Simulation summary

We ran harmonic transition-state theory on rev-vdW-DF2 on the reaction CCHCCHCHO* → CCHCCHCO* + H* on Ru(0001) (remark: this method missed its lab check on barriers) and found that its decadic logarithm of the forward rate coefficient in s⁻¹ at 200 °C is 12.6, its decadic logarithm of the forward rate coefficient in s⁻¹ at 300 °C is 12.6, its decadic logarithm of the forward rate coefficient in s⁻¹ at 400 °C is 12.7 and its log10 of the backward rate constant in site⁻¹ s⁻¹ at 300 °C and unit coverages is 8.4.